Computed values

pre-reaction complex of the gas-phase protolysis SiH₂Cl₂ + N₂H₄ → SiH₂ClNHNH₂ + HCl, calculated as a singlet / ωB97X-D3(BJ) / Si-Cl bond length (bond that breaks during the reaction) 2.08 Å / Mayer bond order of the Si–Cl bond broken in the reaction 1.05 / H-N bond length (bond that breaks during the reaction) 1.02 Å / Mayer bond order of the H–N bond broken in the reaction 0.99 / r_Si–N (bond formed during the reaction) 2.28 Å / Mayer bond order (MBO) of the Si–N bond created during the reaction 0.37
transition state for the gas-phase silylation reaction TiCl₄ + Si₂Cl₆ → Ti(SiCl₃)Cl₃ + SiCl₄, reaction path with 2S+1 = 1 / ωB97X-D3(BJ) / incipient Si–Cl bond distance 2.17 Å / Si–Cl Mayer bond order (forming bond) 0.85
transition state (TS) of HCl(g) + Si(OH)(OSiH₃)₃(g) → H₂O(g) + SiCl(OSiH₃)₃(g), singlet path; second reactant: a molecular model of a lone silanol; surface modeled: silica / ωB97X-D3(BJ) / incipient Si–Cl bond distance 2.50 Å / Si–Cl Mayer bond order (forming bond) 0.55
the gas-phase protolysis SiH2I2 + HCl → SiHClI2 + H2 / ωB97X-D3(BJ) / newly formed Si–Cl bond distance in product 1 2.03 Å / Si–Cl Mayer bond order in the first product (new bond) 1.21 / net atomic charge of Si in the first product by Hirshfeld partitioning 0.25 e / newly formed H–H bond length in the second product 0.76 Å / MBO of the newly formed H–H bond in the second product 1.00
the transition state of the gas-phase reaction SiCl3(CH2CH2CH3) + Si(NH2)4 → SiCl2(NH2)(CH2CH2CH3) + SiCl(NH2)3, singlet path; second reactant: a molecular model of an amino group; surface modeled: silicon nitride / ωB97X-D3(BJ) / incipient Si–Cl bond distance 2.69 Å / Si–Cl Mayer bond order (forming bond) 0.35
gas-phase silylation reaction CrO₂Cl₂ + Si₂H₆ → CrO₂(SiH₃)Cl + SiH₃Cl / ωB97X-D3(BJ) / distance between the newly bonded Si and Cl atoms in the second product 2.05 Å / MBO(Si–Cl) for the new bond in the second product 1.13 / net charge on Si in the second product from Hirshfeld population analysis 0.34 e
transition state (TS) of HCl(g) + Si(OCH₃)(OSiH₃)₃(g) → CH₃OH(g) + SiCl(OSiH₃)₃(g), singlet path; second reactant: a molecular model of a methoxy group; surface modeled: silica / ωB97X-D3(BJ) / incipient Si–Cl bond distance 2.35 Å / Si–Cl Mayer bond order (forming bond) 0.71
silylation intermediate (RhCl(CO)₂ + Si₂H₆ → Rh(SiH₃)(CO)₂ + SiH₃Cl, gas phase), singlet, whose only reacting bonds are the old Rh-Cl and the new Rh-Si, off the path / ωB97X-D3(BJ) / r_Si–Cl (bond formed during the reaction) 4.42 Å / Mayer bond order (MBO) of the Si–Cl bond created during the reaction 0.04
transition state (TS) of SiCl₃(CH₂CH₂CH₃)(g) + HOSiH₂OSiH₂OH(g) → SiCl₂(CH₂CH₂CH₃)(OSiH₂OSiH₂OH)(g) + HCl(g), singlet path; second reactant: a molecular model of a pair of neighbouring silanols; surface modeled: silica / ωB97X-D3(BJ) / breaking silicon–chlorine bond distance 2.57 Å / Mayer bond index of the breaking Si···Cl bond 0.50 / breaking hydrogen–oxygen bond distance 1.01 Å / Mayer bond index of the breaking H···O bond 0.73 / incipient Si–O bond distance 1.76 Å / Si–O Mayer bond order (forming bond) 0.83
gas-phase silylation reaction MoO₂Cl₂ + Si₂Cl₆ → MoO₂(SiCl₃)Cl + SiCl₄ / ωB97X-D3(BJ) / distance between the newly bonded Si and Cl atoms in the second product 2.02 Å / MBO(Si–Cl) for the new bond in the second product 1.25 / net charge on Si in the second product from Hirshfeld population analysis 0.34 e
second transition state in the aqueous cleavage of the Si-Cl bond of Si(OSiH3)3-Cl (a cluster model of SiO2 with leftover Cl) by HF2⁻, 3 further explicit waters, etchant at 1 mol/L, associative path; at this point: Si-Cl breaks / B3LYP-D4/C-PCM / Si–Cl_LG distance (LG: leaving group) 2.689 Å / unsigned wavenumber of the imaginary mode 86 cm⁻¹
gaseous SiCl(OH)3, name: chlorotrihydroxysilane / ωB97X-D3(BJ) / Si–Cl separation 2.058 Å / distance from central Si to ligand O 1.624 Å / angle Cl-Si-O 109 degrees / θ(O–Si–O) 110 degrees
gas-phase transition state leading from MoCl₅ and cyclic OSiH₂OSiH₂OSiH₂OSiH₂ to Mo(OSiH₂OSiH₂OSiH₂OSiH₂Cl)Cl₄, doublet path; second reactant: a molecular model of a siloxane ring of four Si; surface modeled: silica / ωB97X-D3(BJ) / incipient Si–Cl bond distance 2.28 Å / Si–Cl Mayer bond order (forming bond) 0.69
second intermediate in the aqueous cleavage of the Si-Cl bond of SiCl2(OH)-Cl by water (helped by HF), 3 further explicit waters, etchant at 1 mol/L, associative path; at this point: adduct / B3LYP-D4/C-PCM / Si–Cl_LG distance (LG: leaving group) 2.188 Å
product complex of the gas-phase reaction HfCpCl3 + SiH(OSiH3)3 → HfHCpCl2 + SiCl(OSiH3)3, singlet; second reactant: a molecular model of a hydride; surface modeled: silica / ωB97X-D3(BJ) / r_Si–Cl (bond formed during the reaction) 2.03 Å / Mayer bond order (MBO) of the Si–Cl bond created during the reaction 1.19
post-reaction complex of the silylation MoCl₄ + Si₂H₆ → Mo(SiH₃)Cl₃ + SiH₃Cl in the gas phase, triplet state / ωB97X-D3(BJ) / r_Si–Cl (bond formed during the reaction) 2.10 Å / Mayer bond order (MBO) of the Si–Cl bond created during the reaction 0.94